[PBE+D3(BJ)] MoSSe (Cm, no. 8), free-standing 2D crystal, 2-layer stack: mean distance to the nearest neighbour = 2.441 Å, height between the outermost atoms = 9.619 Å, mean spacing of the layers = 6.236 Å